Q: What does PBEsol+D3 give for K4CdBi2 in R-3m?
A: The mean atomic volume is 44.1 Å3/atom.

Task: estimate the DFT-PBEsol result for Mn3NiAs in P-4m2 (remark: doubtful).
Answer: mean atomic volume 16.1 Å3/atom